Calculated properties

Fe3Pd3Pt2 (space group Pmmm)
functional: WC
DOS within ~0.2 eV of EF: 0.737 states/eV per atom
spin polarisation in the vicinity of the Fermi level: -49.50 %
maximum spin magnetic moment on a single atom: 3.293 μB

In5AuSc (space group No. 123), -3% uniaxial strain along [001], other dimensions held
functional: r2SCAN+D3(BJ)-ATM
DOS within ~0.2 eV of EF: 0.404 states/eV per atom
strain energy Es: 7.441 meV per atom
applied uniaxial stress (σ > 0 for tension): -3.728 GPa

ZnSr4 (space group No. 139), -1.2% biaxial strain in the (100) plane
functional: BEEF-vdW
DOS within ~0.2 eV of EF: 1.050 states/eV per atom
strain energy Es: 1.777 meV per atom
direction-averaged in-plane stress σip (positive for tension): -0.479 GPa

RbAg3Cl6 (space group Cmmm)
functional: r²SCAN
DOS within ~0.2 eV of EF: 0.380 states/eV per atom